DFT results

compound	case	theory	remark	result
breaking of the Si-N bond by H2F3⁻(aq) in SiN_x modeled as the cluster Si(OH)3-NHSiH3	plus 3 explicit H2O, etchant conc. 1 M, proceeding associatively	PBE0-D3(BJ)/SMD//B3LYP-D4	this method missed its lab check; ωB97M-V's Si-N barriers are far below those from measured etch rates	Gibbs free energy barrier at 25 °C (largest rise from the reactants or any preceding minimum) 56.6 kJ/mol; common logarithm of the transition-state theory (TST) rate per bond per second in 1 molar etchant at 25 °C 2.9
the aqueous cleavage of the Al-O bond of Al(OH)2(H2O)-OSi(OH)3 (a cluster model of a silicate of Al) by H3PO4	3 further explicit waters, etchant at 1 mol/L, a path on which the metal first binds the new group	PBE0-D3(BJ)/SMD//B3LYP-D4	this method missed its lab check; the metal has fewer neighbors than in many solids, so may react far more easily than its film; the metal may hold too few waters; ωB97M-V's barriers on metals are below measured ones; forms with a further bridge, which can be much lower, were left out	Gibbs free energy barrier at 25 °C (largest rise from the reactants or any preceding minimum) 34.9 kJ/mol; common logarithm of the transition-state theory (TST) rate per bond per second in 1 molar etchant at 25 °C 6.7
In–Sb bond scission in In(OH)2(H2O)-SbH2, a molecular model of InSb, via acidic hydrolysis with H3O⁺ in water	3 extra explicit H2O, [etchant] = 1 M, hydrolysis pathway	ωB97M-V/SMD//B3LYP-D4	this method missed its lab check; the metal has fewer neighbors than in many solids, so may react far more easily than its film; the metal may hold too few waters; ωB97M-V's barriers on metals are below measured ones	Gibbs free energy barrier at 25 °C (largest rise from the reactants or any preceding minimum) 124.6 kJ/mol; common logarithm of the transition-state theory (TST) rate per bond per second in 1 molar etchant at 25 °C -9.0
cleavage of the Ge–Si bond by aqueous HF2⁻ in the Ge(SiH3)2F-SiH3 cluster model of SiGe	with 3 extra water molecules treated explicitly, 1 mol L⁻¹ etchant, direct pathway involving no adduct	ωB97M-V/C-PCM//B3LYP-D4	this method missed its lab check; ωB97M-V's barriers for Ge and SiGe are far above those from measured etch rates	Gibbs free energy barrier at 25 °C (largest rise from the reactants or any preceding minimum) 153.8 kJ/mol; common logarithm of the transition-state theory (TST) rate per bond per second in 1 molar etchant at 25 °C -14.2
breaking of the Ge-H bond by aqueous HF2⁻ in germanium modeled as the cluster GeH2(GeH3)-H	with 3 extra water molecules treated explicitly, 1 mol L⁻¹ etchant, direct pathway involving no adduct	ωB97M-V/C-PCM//B3LYP-D4	this method missed its lab check; ωB97M-V's barriers for Ge and SiGe are far above those from measured etch rates	Gibbs free energy barrier at 25 °C (largest rise from the reactants or any preceding minimum) 137.8 kJ/mol; common logarithm of the transition-state theory (TST) rate per bond per second in 1 molar etchant at 25 °C -11.3
aqueous cleavage of the Si-O bond of Si(OH)2-O in the ring Si(OH)2O(Si(OH)2O) (a cluster model of strained SiO2) by HF2⁻	plus 3 explicit H2O, etchant conc. 1 M, proceeding associatively	ωB97M-V/SMD//B3LYP-D4	this method missed its lab check	Gibbs free energy barrier at 25 °C (largest rise from the reactants or any preceding minimum) 16.7 kJ/mol; common logarithm of the transition-state theory (TST) rate per bond per second in 1 molar etchant at 25 °C 9.9
aqueous cleavage of the Si-N bond of Si(OH)2-NH in the ring Si(OH)2NH(SiH2NH)3 (a cluster model of silicon nitride) by HF with H3O⁺	with 3 extra water molecules treated explicitly, 1 mol L⁻¹ preassembled etchant, via an associative pathway	ωB97M-V/SMD//B3LYP-D4	this method missed its lab check; ωB97M-V's Si-N barriers are far below those from measured etch rates	Gibbs free energy barrier at 25 °C (largest rise from the reactants or any preceding minimum) 27.5 kJ/mol; lg(k/s⁻¹) per bond from Eyring theory at 25 °C and c(preassociated etchant) = 1 mol/L 8.0
cleavage of the Si–Ge bond by HF in water for the Si(OH)3-GeH3 cluster model of SiGe	plus 3 explicit H2O, etchant conc. 1 M, proceeding associatively	r²SCAN-D4/SMD//B3LYP-D4	this method missed its lab check; ωB97M-V's barriers for Ge and SiGe are far above those from measured etch rates	Gibbs free energy barrier at 25 °C (largest rise from the reactants or any preceding minimum) 47.4 kJ/mol; common logarithm of the transition-state theory (TST) rate per bond per second in 1 molar etchant at 25 °C 4.5